Crystal  System  Method  Remark  Result
gas-phase conversion of SiH2Cl2 to SiH2ClN(CH3)2 via protonolysis by HN(CH3)2 with release of HCl  -  ωB97X-D3(BJ)  -  Δ‡S at 298 K and 1 bar (singlet PES, referenced to separated reactants) -166.7 J/(mol K); ΔZPVE from the separated reactants to the singlet TS -7.0 kJ mol⁻¹
gas-phase reaction Mo(N(CH3)2)4 + cyclo[CH2SiH2CH2SiH2] → Mo(CH2SiH2CH2SiH2N(CH3)2)(N(CH3)2)3  second reactant: a molecular model of a carbosilane ring of two Si; surface modeled: a low-k organosilicate  ωB97X-D3(BJ)  another of the model's groups binds in the highest saddle, which may lie too low  Δ‡S at 298 K and 1 bar (singlet PES, referenced to separated reactants) -221.8 J/(mol K); ΔZPVE from the separated reactants to the singlet TS 14.8 kJ mol⁻¹
the gas-phase oxidative addition RhCp + H2O → RhHCp(OH)  -  ωB97X-D3(BJ)  -  triplet-path activation entropy from the free reactants (298 K, 1 bar) -124.3 J/(mol K); ZPE correction to ΔH‡ (triplet surface, relative to separated reactants) -4.7 kJ mol⁻¹
gas-phase protolysis CoCp(CO)2 + HI → CoI(CO)2 + CpH  -  ωB97X-D3(BJ)  -  triplet-path activation entropy from the free reactants (298 K, 1 bar) -118.3 J/(mol K); ZPE correction to ΔH‡ (triplet surface, relative to separated reactants) -12.2 kJ mol⁻¹
gas-phase reaction MoCp2 + SiH3OH → MoH(OSiH3)Cp2  second reactant: a molecular model of a lone silanol, in its smallest model; surface modeled: silica  ωB97X-D3(BJ)  -  triplet-path activation entropy from the free reactants (298 K, 1 bar) -163.8 J/(mol K); ZPE correction to ΔH‡ (triplet surface, relative to separated reactants) -2.4 kJ mol⁻¹
gas-phase reaction MoO2Br2 + Si(OH)(OSiH3)3 → MoO(OSi(OSiH3)3)(OH)Br2  second reactant: a molecular model of a lone silanol; surface modeled: silica  ωB97X-D3(BJ)  -  Δ‡S at 298 K and 1 bar (singlet PES, referenced to separated reactants) -231.8 J/(mol K); ΔZPVE from the separated reactants to the singlet TS -3.3 kJ mol⁻¹
the gas-phase abstraction SiCl4 + H → SiCl3 + HCl  -  ωB97X-D3(BJ)  -  ΔS‡ (298 K, 1 bar, doublet path, vs. separated reactants) -77.5 J/(mol K); ZPE contribution to ΔH‡ relative to the separated reactants on the doublet surface 3.9 kJ mol⁻¹
gas-phase reaction Mo(cyclo[CH2CHCHCHCHCHCH])(CO)2 + C6H5OH → MoH(cyclo[CH2CHCHCHCHCHCH])(OC6H5)(CO)2  second reactant: a molecular model of a phenolic hydroxyl; surface modeled: an oxidised carbon mask, or a resist  ωB97X-D3(BJ)  -  Δ‡S at 298 K and 1 bar (singlet PES, referenced to separated reactants) -188.9 J/(mol K); ΔZPVE from the separated reactants to the singlet TS -9.1 kJ mol⁻¹
gas-phase ligand exchange Ru(C2H5)Cp(CO)2 + AlH(CH3)2 → RuHCp(CO)2 + Al(C2H5)(CH3)2  -  ωB97X-D3(BJ)  -  Δ‡S at 298 K and 1 bar (singlet PES, referenced to separated reactants) -194.1 J/(mol K); ΔZPVE from the separated reactants to the singlet TS 2.3 kJ mol⁻¹
gas-phase conversion of MoOF4 to MoO(SiH3)F3 via silylation by SiH4 with release of HF  -  ωB97X-D3(BJ) (ωB97X-V for some structures)  -  Δ‡S at 298 K and 1 bar (singlet PES, referenced to separated reactants) -127.9 J/(mol K); ΔZPVE from the separated reactants to the singlet TS -2.2 kJ mol⁻¹
exchange reaction Si(CH3)4(g) + SiH2Cl2(g) → SiCl(CH3)3(g) + SiH2ClCH3(g)  -  ωB97X-D3(BJ)  -  Δ‡S at 298 K and 1 bar (singlet PES, referenced to separated reactants) -174.4 J/(mol K); ΔZPVE from the separated reactants to the singlet TS 8.4 kJ mol⁻¹
NbCl5 + (CH3)2NNH2 → Nb(CH3N(CH3)NH)Cl4 + HCl (protonolysis, gas phase)  -  ωB97X-D3(BJ)  -  Δ‡S at 298 K and 1 bar (singlet PES, referenced to separated reactants) -186.4 J/(mol K); ΔZPVE from the separated reactants to the singlet TS -7.8 kJ mol⁻¹
the gas-phase reaction MoF6 + SiH(NH2)3 → MoHF5 + SiF(NH2)3  second reactant: a molecular model of a hydride on nitride; surface modeled: silicon nitride  ωB97X-D3(BJ)  -  Δ‡S at 298 K and 1 bar (singlet PES, referenced to separated reactants) -170.2 J/(mol K); ΔZPVE from the separated reactants to the singlet TS 6.9 kJ mol⁻¹
gas-phase protolysis Cu(Me-amd) + N2H4 → Cu(NH2NH) + HMe-amd  HMe-amd: N,N'-dimethylacetamidine, Me-amd: N,N'-dimethylacetamidinate  ωB97X-D3(BJ)  -  Δ‡S at 298 K and 1 bar (singlet PES, referenced to separated reactants) -173.8 J/(mol K); ΔZPVE from the separated reactants to the singlet TS -3.6 kJ mol⁻¹
the gas-phase silylation MoO2Cl2 + SiH4 → MoO2(SiH3)Cl + HCl  -  ωB97X-D3(BJ)  -  Δ‡S at 298 K and 1 bar (singlet PES, referenced to separated reactants) -131.0 J/(mol K); ΔZPVE from the separated reactants to the singlet TS -3.0 kJ mol⁻¹
insertion reaction GeH4 + SiCl2 → GeH3SiHCl2 in the gas phase  -  ωB97X-D3(BJ)  -  Δ‡S at 298 K and 1 bar (singlet PES, referenced to separated reactants) -135.9 J/(mol K); ΔZPVE from the separated reactants to the singlet TS 2.5 kJ mol⁻¹
gas-phase abstraction Pt(MeCp)(CH3)3 + CH3 → Pt(cyclo[C(CH2)CHCHCHCH])(CH3)3 + CH4  -  ωB97X-D3(BJ)  -  ΔS‡ (298 K, 1 bar, doublet path, vs. separated reactants) -133.5 J/(mol K); ZPE contribution to ΔH‡ relative to the separated reactants on the doublet surface -2.9 kJ mol⁻¹
TaCl5 + (CH3)3CNH2 → Ta((CH3)3CNH)Cl4 + HCl (protonolysis, gas phase)  -  ωB97X-D3(BJ)  -  Δ‡S at 298 K and 1 bar (singlet PES, referenced to separated reactants) -176.0 J/(mol K); ΔZPVE from the separated reactants to the singlet TS -8.8 kJ mol⁻¹
exchange reaction PtCl2(CO)2(g) + SiH2I2(g) → PtClI(CO)2(g) + SiH2ClI(g)  -  ωB97X-D3(BJ)  -  Δ‡S at 298 K and 1 bar (singlet PES, referenced to separated reactants) -177.6 J/(mol K); ΔZPVE from the separated reactants to the singlet TS 1.1 kJ mol⁻¹
reaction MoCl4(g) + SiH3N(CH3)2(g) → Mo(N(CH3)2)Cl3(g) + SiH3Cl(g) (ligand exchange)  -  ωB97X-D3(BJ)  -  triplet-path activation entropy from the free reactants (298 K, 1 bar) -197.4 J/(mol K); ZPE correction to ΔH‡ (triplet surface, relative to separated reactants) 8.7 kJ mol⁻¹
oxidative addition RhCl(CO)2(g) + HI(g) → RhHClI(CO)2(g)  -  ωB97X-D3(BJ)  -  Δ‡S at 298 K and 1 bar (singlet PES, referenced to separated reactants) -139.4 J/(mol K); ΔZPVE from the separated reactants to the singlet TS 1.8 kJ mol⁻¹
gas-phase protolysis Rh(acac)(cod) + HI → Rh(cod)I + Hacac  Hacac: acetylacetone (enol), acac: acetylacetonate, cod: 1,5-cyclooctadiene  ωB97X-D3(BJ)  -  Δ‡S at 298 K and 1 bar (singlet PES, referenced to separated reactants) -158.5 J/(mol K); ΔZPVE from the separated reactants to the singlet TS 5.5 kJ mol⁻¹
exchange reaction MoO2Cl2(g) + SiH2I2(g) → MoO2ClI(g) + SiH2ClI(g)  -  ωB97X-D3(BJ)  -  Δ‡S at 298 K and 1 bar (singlet PES, referenced to separated reactants) -179.6 J/(mol K); ΔZPVE from the separated reactants to the singlet TS 2.9 kJ mol⁻¹
the gas-phase silylation Mo(CH2CHCH2)Cp(CO)2 + SiH4 → Mo(CH2CHCH2)(SiH3)(CO)2 + CpH  -  ωB97X-D3(BJ)  -  Δ‡S at 298 K and 1 bar (singlet PES, referenced to separated reactants) -145.3 J/(mol K); ΔZPVE from the separated reactants to the singlet TS -1.5 kJ mol⁻¹
gas-phase reaction of Nb((CH3)3CN)(N(CH3)2)3 with H2O to form the addition product Nb((CH3)3CNH)(N(CH3)2)3(OH)  -  ωB97X-D3(BJ)  -  Δ‡S at 298 K and 1 bar (singlet PES, referenced to separated reactants) -150.3 J/(mol K); ΔZPVE from the separated reactants to the singlet TS -1.6 kJ mol⁻¹
gas-phase reaction Hf(CH3)2Cp2 + cyclo[NHSiH2NHSiH2] → Hf(cyclo[NSiH2NHSiH2])(CH3)2Cp + CpH  second reactant: a molecular model of a silazane ring of two Si; surface modeled: silicon nitride  ωB97X-D3(BJ)  a structure keeps a stray imaginary mode  Δ‡S at 298 K and 1 bar (singlet PES, referenced to separated reactants) -180.9 J/(mol K); ΔZPVE from the separated reactants to the singlet TS -9.9 kJ mol⁻¹
abstraction reaction TiCl4 + H → TiCl3 + HCl in the gas phase  -  ωB97X-D3(BJ)  -  ΔS‡ (298 K, 1 bar, doublet path, vs. separated reactants) -68.7 J/(mol K); ZPE contribution to ΔH‡ relative to the separated reactants on the doublet surface 2.2 kJ mol⁻¹
gas-phase reaction CoCp(CO) + Si(CH3)(OSiH3)3 → Co(Si(OSiH3)3)(CH3)Cp(CO)  second reactant: a molecular model of a methyl; surface modeled: a low-k organosilicate  ωB97X-D3(BJ)  another of the model's groups binds in the highest saddle, which may lie too low  Δ‡S at 298 K and 1 bar (singlet PES, referenced to separated reactants) -237.1 J/(mol K); ΔZPVE from the separated reactants to the singlet TS 9.0 kJ mol⁻¹
exchange reaction SiCl4(g) + Zn(C2H5)2(g) → SiCl3CH2CH3(g) + Zn(C2H5)Cl(g)  -  ωB97X-D3(BJ)  -  Δ‡S at 298 K and 1 bar (singlet PES, referenced to separated reactants) -176.0 J/(mol K); ΔZPVE from the separated reactants to the singlet TS 3.1 kJ mol⁻¹
gas-phase reaction MoO2Br2 + Si(OH)(NH2)3 → MoO(OSi(NH2)3)(OH)Br2  second reactant: a molecular model of a silanol on nitride; surface modeled: silicon nitride  ωB97X-D3(BJ)  another of the model's groups binds in the highest saddle, which may lie too low  Δ‡S at 298 K and 1 bar (singlet PES, referenced to separated reactants) -213.2 J/(mol K); ΔZPVE from the separated reactants to the singlet TS 0.5 kJ mol⁻¹
the gas-phase reaction Mo(CO)5 + C6H5OH → MoH(OC6H5)(CO)5  second reactant: a molecular model of a phenolic hydroxyl; surface modeled: an oxidised carbon mask, or a resist  ωB97X-D3(BJ)  -  Δ‡S at 298 K and 1 bar (singlet PES, referenced to separated reactants) -166.8 J/(mol K); ΔZPVE from the separated reactants to the singlet TS -12.6 kJ mol⁻¹
gas-phase abstraction Ru(acac)2(CO)2 + H → Ru(CH3C(O)CHC(CH2)O)(acac)(CO)2 + H2  acac: acetylacetonate  ωB97X-D3(BJ)  -  ΔS‡ (298 K, 1 bar, doublet path, vs. separated reactants) -95.2 J/(mol K); ZPE contribution to ΔH‡ relative to the separated reactants on the doublet surface -6.3 kJ mol⁻¹